At the r2SCAN+rVV10 with HSE06 band edges level, a Ga dopant on a Sn site in Sn(IO3)4 (stannic iodate) (P-1) (chemical potentials set by the host's decomposition products) shows a formation energy with Fermi level at valence band top (charge +2) of 0.86 eV, a formation energy with Fermi level at valence band top (charge 0) of 1.46 eV and a formation energy with Fermi level at valence band top (charge -1) of 2.25 eV. According to r2SCAN+rVV10 with HSE06 band edges, a Se monovacancy in PdGeSeS2 (C2/m) (in the growth environment that most promotes this defect) (remark: further charges may be stable) has a formation energy with Fermi level at valence band top (charge 0) of 1.58 eV, a formation energy with Fermi level at valence band top (charge -1) of 3.17 eV and a formation energy with Fermi level at valence band top (charge -2) of 4.96 eV. According to r2SCAN+rVV10 with HSE06 band edges, a W monovacancy in W2MoSe6 (P-6m2) (in the growth environment that most promotes this defect) has a formation energy with Fermi level at valence band top (charge +1) of 3.49 eV, a formation energy with Fermi level at valence band top (charge 0) of 3.45 eV, a formation energy with Fermi level at valence band top (charge -1) of 4.10 eV, a formation energy with Fermi level at valence band top (charge -2) of 5.05 eV and a formation energy with Fermi level at valence band top (charge -4) of 7.16 eV. According to r2SCAN with HSE06 band edges, a Sb monovacancy in Y3Cu3Sb4 (I-43d) (in the growth environment that most promotes this defect) has a formation energy with Fermi level at valence band top (charge +2) of 2.64 eV, a formation energy with Fermi level at valence band top (charge +1) of 2.58 eV, a formation energy with Fermi level at valence band top (charge 0) of 2.67 eV, a formation energy with Fermi level at valence band top (charge -1) of 2.94 eV, a formation energy with Fermi level at valence band top (charge -2) of 3.90 eV and a formation energy with Fermi level at valence band top (charge -3) of 5.03 eV. At the r2SCAN with HSE06 band edges level, N on O's site in InVO4 (Cmcm) (site 8g at 0.24 0.98 0.25, in the growth that favours it most) shows a formation energy with Fermi level at valence band top (charge +1) of 2.62 eV, a formation energy with Fermi level at valence band top (charge 0) of 3.48 eV and a formation energy with Fermi level at valence band top (charge -1) of 5.78 eV. According to r2SCAN with HSE06 band edges, a Cu-on-In antisite defect in Cu2In2SeS3 (C2) (in the growth environment that most promotes this defect) has a formation energy with Fermi level at valence band top (charge -2) of 2.11 eV. At the r2SCAN with HSE06 band edges level, a Mg dopant on a Na site in double perovskite NaCa2IO6 (chemical potentials set by the host's decomposition products) shows a formation energy with Fermi level at valence band top (charge +1) of -1.53 eV. At the r2SCAN+rVV10 with HSE06 band edges level, a Eu dopant on a W site in W2SeS3 (Pm) (Wyckoff 1a (0, 0, 0), at the chemical potential limit that most favors the defect) shows a formation energy with Fermi level at valence band top (charge +1) of 5.42 eV, a formation energy with Fermi level at valence band top (charge 0) of 4.98 eV, a formation energy with Fermi level at valence band top (charge -1) of 5.15 eV, a formation energy with Fermi level at valence band top (charge -2) of 5.84 eV and a formation energy with Fermi level at valence band top (charge -3) of 7.37 eV. According to r2SCAN with HSE06 band edges, a Mg monovacancy in MgZn3Se4 (I-42m) (in the growth environment that most promotes this defect) (remark: further charges may be stable) has a formation energy with Fermi level at valence band top (charge +3) of 1.32 eV, a formation energy with Fermi level at valence band top (charge +2) of 1.21 eV, a formation energy with Fermi level at valence band top (charge 0) of 2.28 eV, a formation energy with Fermi level at valence band top (charge -1) of 2.69 eV and a formation energy with Fermi level at valence band top (charge -2) of 3.98 eV. According to r2SCAN with HSE06 band edges, a Hg-on-Cu antisite defect in CuHg2BS4 (I-4) (in the growth environment that most promotes this defect) (remark: further charges may be stable) has a formation energy with Fermi level at valence band top (charge +1) of -0.17 eV and a formation energy with Fermi level at valence band top (charge 0) of 1.07 eV. At the r2SCAN+rVV10 with HSE06 band edges level, Ge vacancy in K4GeSe4 (P-43n) (site 6c at 0.25 0.5 0, in the growth that favours it most) (remark: further charges may be stable) shows a formation energy with Fermi level at valence band top (charge +2) of -0.21 eV, a formation energy with Fermi level at valence band top (charge +1) of 0.27 eV, a formation energy with Fermi level at valence band top (charge 0) of 1.57 eV, a formation energy with Fermi level at valence band top (charge -1) of 3.74 eV, a formation energy with Fermi level at valence band top (charge -2) of 5.83 eV and a formation energy with Fermi level at valence band top (charge -3) of 9.07 eV. At the r2SCAN with HSE06 band edges level, a Tb dopant on a Rb site in RbH2PO3 (rubidium dihydrogen phosphite) (P2_1/c) (position 4e, fractional coordinates 0.05, 0.02, 0.23, with the crystal's decomposition phases as atomic reservoirs) (remark: further charges may be stable) shows a formation energy with Fermi level at valence band top (charge +2) of -5.50 eV, a formation energy with Fermi level at valence band top (charge +1) of 0.35 eV and a formation energy with Fermi level at valence band top (charge 0) of 4.38 eV. According to r2SCAN with HSE06 band edges, a Pm dopant on a Ca site in Ca2HfO4 (Pbam) (in the growth environment that most promotes this defect) (remark: further charges may be stable) has a formation energy with Fermi level at valence band top (charge +1) of -4.34 eV and a formation energy with Fermi level at valence band top (charge -1) of 6.22 eV. At the r2SCAN+rVV10 with HSE06 band edges level, a S-on-Mo antisite defect in MoSeS (molybdenum sulfoselenide) (P-6m2) (1d site at (1/3, 2/3, 0.5), at the chemical potential limit minimizing the defect formation energy) shows a formation energy with Fermi level at valence band top (charge +1) of 3.39 eV, a formation energy with Fermi level at valence band top (charge 0) of 3.68 eV, a formation energy with Fermi level at valence band top (charge -1) of 4.57 eV and a formation energy with Fermi level at valence band top (charge -2) of 5.85 eV. According to r2SCAN with HSE06 band edges, interstitial Mg in MgCN2 (magnesium carbodiimide) (P6_3/mmc) (in the growth environment that most promotes this defect) has a formation energy with Fermi level at valence band top (charge +2) of -0.71 eV and a formation energy with Fermi level at valence band top (charge +1) of 1.35 eV. According to r2SCAN with HSE06 band edges, Bi vacancy in BiTa3O9 (P21/m) (in the growth that favours it most) (remark: By its imaginary polar vibration the perfect crystal would distort at 0 K, and these numbers are for the undistorted form) has a formation energy with Fermi level at valence band top (charge +3) of 4.26 eV, a formation energy with Fermi level at valence band top (charge +1) of 3.65 eV, a formation energy with Fermi level at valence band top (charge 0) of 5.03 eV, a formation energy with Fermi level at valence band top (charge -1) of 6.26 eV and a formation energy with Fermi level at valence band top (charge -3) of 6.99 eV. At the r2SCAN with HSE06 band edges level, interstitial O in monoclinic lanthanum orthotantalate (in the growth environment that most promotes this defect) (remark: further charges may be stable) shows a formation energy with Fermi level at valence band top (charge -2) of 7.17 eV. At the r2SCAN+rVV10 with HSE06 band edges level, an Al-on-Cu antisite defect in Cu2Al2Te3S (C2) (in the growth environment that most promotes this defect) (remark: further charges may be stable) shows a formation energy with Fermi level at valence band top (charge +2) of 0.29 eV, a formation energy with Fermi level at valence band top (charge 0) of 2.73 eV, a formation energy with Fermi level at valence band top (charge -1) of 5.02 eV, a formation energy with Fermi level at valence band top (charge -2) of 6.67 eV and a formation energy with Fermi level at valence band top (charge -3) of 9.48 eV. According to r2SCAN with HSE06 band edges, a S dopant on a N site in α-phosphorus(V) nitride (C2/c) (Wyckoff 4a, (x, y, z) = (0, 0, 0), μi fixed by the compound's decomposition products) has a formation energy with Fermi level at valence band top (charge +1) of -0.22 eV, a formation energy with Fermi level at valence band top (charge 0) of 2.88 eV, a formation energy with Fermi level at valence band top (charge -1) of 5.72 eV, a formation energy with Fermi level at valence band top (charge -2) of 9.15 eV and a formation energy with Fermi level at valence band top (charge -3) of 12.34 eV. At the r2SCAN with HSE06 band edges level, a Nd dopant on a Ca site in Ca3AlP3 (Pnma) (4c site (0.07, 0.25, 0.1), most favorable growth conditions for this defect) shows a formation energy with Fermi level at valence band top (charge +1) of -0.76 eV and a formation energy with Fermi level at valence band top (charge 0) of 0.78 eV. At the r2SCAN with HSE06 band edges level, interstitial Lu in Lu3B5O12 (Pmna) (in the growth environment that most promotes this defect) shows a formation energy with Fermi level at valence band top (charge +3) of -6.07 eV, a formation energy with Fermi level at valence band top (charge +2) of -1.39 eV, a formation energy with Fermi level at valence band top (charge +1) of 3.95 eV, a formation energy with Fermi level at valence band top (charge 0) of 9.74 eV, a formation energy with Fermi level at valence band top (charge -1) of 16.48 eV and a formation energy with Fermi level at valence band top (charge -2) of 23.61 eV. At the r2SCAN with HSE06 band edges level, H in an interstitial position in RbAg3S2 (C2/m) (in the growth environment that most promotes this defect) (remark: further charges may be stable) shows a formation energy with Fermi level at valence band top (charge +1) of 0.47 eV and a formation energy with Fermi level at valence band top (charge -1) of 2.55 eV. According to r2SCAN+rVV10 with HSE06 band edges, a Sn dopant on an In site in ZnIn2Te3Se (P1) (Wyckoff 1a (0.24, 0.76, 0.48), at the chemical potential limit that most favors the defect) has a formation energy with Fermi level at valence band top (charge +1) of -0.22 eV, a formation energy with Fermi level at valence band top (charge 0) of 0.84 eV and a formation energy with Fermi level at valence band top (charge -1) of 2.07 eV. According to r2SCAN with HSE06 band edges, a Li dopant on a Be site in BeZnGe2As4 (I-4) (in the growth environment that most promotes this defect) has a formation energy with Fermi level at valence band top (charge 0) of 0.90 eV and a formation energy with Fermi level at valence band top (charge -1) of 0.92 eV.